We ran r2SCAN on CrPdLiF6 (P-31c) and found that its max. atomic spin moment ms is 2.810 Bohr magnetons.